First-principles data

- kawazulite (Bi2Te2Se), temperature: 300: Boltzmann equation in r2SCAN+rVV10 mean lattice thermal conductivity at 300 K by the Boltzmann equation in r2SCAN 1.94 W/(m K), lattice thermal conductivity in its worst direction at 300 K by the Boltzmann equation in r2SCAN 0.71 W/(m K), ratio of the best direction's lattice thermal conductivity to the worst's at 300 K by the Boltzmann equation in r2SCAN 3.62, mean width of the phonons, as a share of their frequency, at 300 K by the Boltzmann equation in r2SCAN 2.98 %, share of the lattice thermal conductivity that is tunnelling between modes at 300 K by the Boltzmann equation in r2SCAN 5.43 % [measured: thermal conductivity = 1.56 W/(m K)]